Simulation summary

Li₂Ni₃RuO₈ in P1, no. 1; r2SCAN+U; density 5.09 g/cm³